Simulation summary

MoRu<sub>3</sub>P<sub>2</sub> (Pmc2<sub>1</sub>, No. 26), (102) surface plane | r2SCAN meta-GGA | surface formation energy: 2.2 J/m²
RbCuTe2 (P4/nmm), (101) surface | r²SCAN+rVV10 | surface formation energy: 0.4 J/m²